Simulation summary

TASK gives a near-interface C_Si defect in SiO₂/4H-SiC(11̄00) (4H-SiC side of interface 1, depth 2.0 Å, site with 4 C neighbors) (remark: one site in one model; shallow levels aren't counted) a lowest-formation-energy charge state with the Fermi level at the valence band edge of 4H-SiC of 1 e and an equilibrium defect charge with EF aligned to the bottom of the conduction band of 4H-SiC of -1 e.